- 3C-SiC (space group #216), F replacing C, charge state +3: DFT-r2SCAN off-center displacement of F 0.20 angstrom